Within r²SCAN, orthorhombic Li9SiGe2 (space group Immm, #71) is found to have a volume of 14.6 Å³/atom.